Simulation summary

Within HSE, a (10-11)-oriented surface of Co-Cu-Sn compound Co2CuSn4 in R-3m (10.5-Å-thick slab) is found to have a theoretical energy band gap of 0.00 eV. Within GGA-PBEsol, CaPtAl4 in Cmcm (remark: without LO-TO splitting) is found to have a maximum zone-center phonon frequency (no LO-TO splitting) of 391 cm⁻¹. the NaBGeO4 (100) surface in I-4 (12.1-Å-thick slab) was studied in r²SCAN, where its surface energy γ equals 1.48 J/m². Within evGW@r2SCAN, Sr4FeSbO8 in Cmmm (remark: not the ground state) is found to have a theoretical largest eigenvalue gap in the neighborhood of the Fermi level of 4.599 eV and a theoretical HOMO-LUMO gap of 4.599 eV. A Hf dopant on a Sr site in strontium zinc germanide (SrZn4Ge3) in P4/mmm (dopant: Hf, 12.5%) was studied in optB88-vdW, where its density of states within about 0.4 eV of the Fermi energy equals 0.239 states/eV per atom. Within optB86b-vdW, the Zr-Pd-Au compound Zr4PdAu in P4/mmm is found to have a density of states within about 0.4 eV of the Fermi energy of 0.670 states/eV per atom. A neutral missing Ir atom in Ti-V-Ir compound TiV2Ir in F-43m (32-atom supercell) was studied in r²SCAN (remark: doubtful: the cells may be in different spin or electronic states, so their differences needn't come from the stated change), where its density of states within about 0.4 eV of the Fermi energy equals 0.662 states/eV per atom and its net spin magnetisation per cell equals 9.286 μB. Within r²SCAN, the Mg-Mo-Ir compound MgMoIr2 in P4/mmm is found to have a lattice constant a of 2.862 Å and a lattice parameter c of 7.271 Å.